At the r2SCAN+rVV10 level, a shorted capacitor of tetragonal (P4mm) PbTiO3 (001) between Ag(001) electrodes (17 cation planes thick, ending in TiO2, fcc Ag strained to fit the film, abrupt single-domain model, planes counted from the interface that the polarization points away from) (remark: not checked against measurements; the electrode is strained by up to 5.0%) shows a Fermi-level density of states of cation layer 13 of 0.57 per eV per cation, a Fermi-level density of states of cation layer 14 of 0.0097 per eV per cation, a Fermi-level density of states of cation layer 15 of 1.4 per eV per cation, a Fermi-level density of states of cation layer 16 of 0.021 per eV per cation and a Fermi-level density of states of cation layer 17 of 1.6 per eV per cation.
At the harmonic transition-state theory on rev-vdW-DF2 level, the elementary step CH₃CH₂NHCH₃* → CH₃CHNHCH₃* + H* at the Ni/Si-terminated (111) surface of NiSi (remark: this method missed its lab check on barriers; a much lower path may exist; no saddle was found on the path) shows a log10 of the forward rate coefficient in s⁻¹ at 200 °C of 2.6, a log10 of the forward rate coefficient in s⁻¹ at 300 °C of 4.8, a log10 of the forward rate coefficient in s⁻¹ at 400 °C of 6.3, a log10 of the reverse rate constant in s⁻¹ at 300 °C, per site at unit coverages of 1.7 and a base-10 logarithm of the reactive sticking coefficient at 300 °C of -0.1.
At the r2SCAN + Boltzmann transport with a constant relaxation time level, Ba3Al2Sn2 (Immm) (r2SCAN structure, axes a < b < c) (remark: this method missed its lab check on Hall coefficients for a constant mean free path; the mean Hall coefficient's sign depends on the scattering that is assumed; so anisotropic that a polycrystal's value can lie far from the mean) shows a weak-field ordinary Hall coefficient at 295 K with the magnetic field along the a axis of 26.9 ×10⁻¹⁰ m³/C, a low-field Hall coefficient R0 for H ∥ b at T = 295 K of -13.2 ×10⁻¹⁰ m³/C, an ordinary weak-field Hall coefficient at 295 K with the field along the c axis (negative for electron-like carriers) of 6.51 ×10⁻¹⁰ m³/C and a direction-averaged ordinary low-field Hall coefficient RH at 295 K (negative for electrons) of 6.72 ×10⁻¹⁰ m³/C.
According to HSE06 on r2SCAN+rVV10 geometries, an anatase TiO₂ supercell of 8 formula units with 2 Ti replaced by In and 2 Li added interstitially (lowest-energy configuration found, zero stress, space group P1) (remark: not checked against measurements) has a calculated VBM–CBM gap of 3.78 eV.
According to RPA@PBEsol//r2SCAN+rVV10, the reaction O(surface) + 2 HCl(g) → 2 Cl(surface) + H2O(g) on (0001)-oriented α-phase Al₂O₃ (initially adsorbate-free) with 2 Cl substituted per O removed, at 7.3 O removed per nm² (1.37 nm² surface cell) (remark: not checked against measurements; a rebuilt layer, which a real surface needn't reach) has an avg. reaction energy, zero to current coverage of -0.35 eV.
According to r2SCAN+rVV10, a neutral Sn atom on C's site in H-covered diamond(111) (0.88 nm² supercell) (remark: includes a rearrangement of the surface; its k-points omit Γ, so the gap may be too wide) has a calculated gap of the thin slab with its surface states (with Sn in the third atomic layer) of 2.67 eV and a calculated gap of the thin slab with its surface states (with Sn in the fourth atomic layer) of 2.66 eV.
At the r2SCAN+rVV10 level, HfI4 adsorbed on a full inhibitor layer of (dimethylamino)trimethylsilane (bound by SiMe3(NMe2) → SiC5H14N* + ½ H2; 2.0 per nm²) on pristine W(110) (1.48 nm² supercell) (remark: it binds more strongly between the inhibitors) shows a closest I···H contact, I of the molecule to H of an inhibitor of 3.14 Å, a vertical distance of the precursor's Hf above the undisturbed layer's highest heavy atom of 2.6 Å and an adsorbate net charge from Bader analysis of -0.13 e.
At the rev-vdW-DF2 level, adsorbed H atom on O-precovered Mo(110), O precoverage 11.4 × 10¹⁴ cm⁻² (surface cell area 1.75 nm²) (remark: the layer has a lower arrangement that the search missed) shows a shortest H–Mo bond length between adsorbate and surface of 1.89 Å.
At the r2SCAN+rVV10 level, 4 Ag atoms clustered on an α-cristobalite SiO₂(101) surface having 4.9 single surface hydroxyls (one OH per Si) per nm² (most stable cluster geometry obtained, surface reaction not included) (remark: this method missed its lab check; may include a change of the surface itself) shows an energy gain per atom on clustering of isolated adatoms (positive if clustering is favorable) of 1.18 eV, a reaction energy for cluster(N) → cluster(N−1) + isolated adatom, all adsorbed of 1.88 eV, a formation energy per atom with respect to bulk metal of 1.58 eV, a per-atom atomisation energy of the adsorbed cluster into gas-phase atoms, leaving the clean slab of 1.60 eV and a ΔE of fission into supported clusters of size 2 and 2 of 0.93 eV.
At the ωB97X-D3(BJ) level, gaseous MoF5(NHMe)⁻ (doublet, anion of: pentafluoro(methylamido)molybdenum) shows a maximum F-Mo-N angle of 178 deg.
According to ωB97M-V//ωB97X-D3(BJ), gaseous Al(NiPr2) (name: (diisopropylamido)aluminium) (remark: not checked against measurements) has a first adiabatic ionization energy of 7.47 eV.
At the r2SCAN-D4//ωB97X-D3(BJ) level, the gas-phase dissociative electron attachment e⁻ + HfF(NMe2)2 → Hf(NMe2)2⁻ + F (remark: not checked against measurements) shows a reaction threshold energy from thermochemistry at 0 K of 6.88 eV.
At the optB88-vdW//r2SCAN+rVV10 level, RuO4 adsorbed on a full inhibitor layer of trichloro(propyl)silane (bound by Si(nPr)Cl3 → SiC3H7Cl2* + Cl*; 1.7 per nm²) on bare TiN(100) (1.78 nm² cell) (remark: not checked against measurements; its electronic state is in doubt) shows an energy change on adsorption of the intact molecule (negative if bound) of -5.48 eV.
According to RPBE//r2SCAN+rVV10, the removal of one surface atom as SiH2(g) on Si(110) bearing one H per top Si atom, following adsorption of 4.8 H per nm² (1.25 nm² surface cell) (remark: not checked against measurements; a rebuilt layer, which a real surface needn't reach; an upper bound) has a minimum removal energy over the sites sampled, any ligands coming from the surface of 2.19 eV.
According to RPBE//rev-vdW-DF2, the H₂O* + F* → HF* + OH* step on the (211) surface of Ir (remark: not checked against measurements) has a ΔrE for separately adsorbed species of 0.07 eV.
At the r2SCAN with a full core hole level, an O atom (neighbours Ga at 1.82 Å (which has 4 O), Zn at 1.97 Å (4 O), In at 2.09 Å (5 O)) in amorphous In-Ga-Zn oxide (In:Ga:Zn = 1:3:2) (defect-free, quenched sample 2, 1 eV broadening, energy scale calibrated to ZnO's measured peak) (remark: not checked against measurements; a learned potential made the glass) shows an O K-edge XAS peak cross-section (1st of 3 peaks) of 0.97 Mb, an absolute height of the 2nd of 3 peaks in the oxygen K-edge absorption spectrum of 0.81 Mb and an O K-edge XAS peak height (absolute cross section, 3rd of 3 peaks) of 0.47 Mb.
According to hybrid DFT (HSE06), the point defect Moᵢ in GaN (ground-state structure at each charge state q) (remark: not checked against measurements) has a (+3/+2) charge transition level above the VBM at -1.5% hydrostatic volume change of 1.525 eV, a (+3/+2) charge transition level above the VBM at +1.5% hydrostatic volume change of 1.564 eV, a Fermi level above EV at which the stable charge state changes between +3 and +2, with -2% biaxial strain in the (001) plane of 1.420 eV, a Fermi level above EV at which the stable charge state changes between +3 and +2, with +2% biaxial strain in the (001) plane of 1.480 eV, a Fermi level above EV at which the stable charge state changes between +3 and +2, for the lowest-energy defect orientation at -1% strain under uniaxial stress along [100] of 1.473 eV and a Fermi level above EV at which the stable charge state changes between +3 and +2, for the lowest-energy defect orientation at +1% strain under uniaxial stress along [100] of 1.490 eV.
At the PBE0-D3(BJ)//ωB97X-D3(BJ) level, the gas-phase reaction of Ru(CH₂CHCHCH₂)(CO)₂ with HCl giving the oxidative-addition product RuH(CH₂CHCHCH₂)Cl(CO)₂ (remark: the same calculation in ωB97M-V missed its lab check on activation energies; part of the path wasn't followed, so the barrier may be higher) shows a singlet TS enthalpy relative to isolated reactants (T = 298 K) of -24.2 kJ mol⁻¹.
At the r2SCAN+rVV10 level, single Y adatom on a free-standing h-BN monolayer containing a single N vacancy (adsorption minimum, atom coming from beneath the sheet) (remark: this method missed its lab check) shows an out-of-plane position relative to the sheet centre plane of -2.15 Å.
At the r2SCAN-D4//ωB97X-D3(BJ) level, gaseous RuMeF3 (name: trifluoro(methyl)ruthenium) (remark: not checked against measurements) shows a vertical detachment energy (VDE) of the anion of 3.49 eV.
According to HSE06 + Boltzmann transport with a constant mean free path, B33 HfPt (Cmcm) (r2SCAN structure, axes a < c < b) (remark: not checked against measurements; the lattice has imaginary phonons at 295 K in one or more functionals) has a relative resistivity change in a transverse magnetic field (orbital effect, averaged over three axes, B times mean free path of 100 T nm) of 1.2 %, a relative resistivity change in a transverse magnetic field (orbital effect, averaged over three axes, B times mean free path of 1000 T nm) of 37 %, a three-axis-averaged longitudinal orbital magnetoresistance at Bλ = 100 T·nm of 0.64 % and a three-axis-averaged longitudinal orbital magnetoresistance at Bλ = 1000 T·nm of 15 %.
According to CCSD(T)//PBE0-D3(BJ), the gas-phase reaction GaH3 + H2O → GaH2(OH) + H2 (remark: not checked against measurements) has a ΔrH(298 K) of -57.0 kJ mol⁻¹.
According to HSE06 on r2SCAN+rVV10 geometries, a single BN sheet placed on a single polar sheet of CuInP₂Se₆ (√7×√7 on 1×1, 19° twist, polar layer lattice-matched by strain, its polarization P directed toward BN, contact at its Cu-side surface) (remark: not checked against measurements) has a calculated VBM–CBM gap of 1.77 eV.
At the rev-vdW-DF2 on r2SCAN+rVV10 geometries level, one Pt atom on free-standing graphene with a four-atom hole (one C and its three neighbours) (remark: the same calculation in r2SCAN+rVV10 missed its lab check) shows an adsorption energy at the most stable site, relative to the isolated atom (positive = bound) of 5.23 eV and a most favourable site energy, adatom on the perfect sheet taken as zero of -3.37 eV.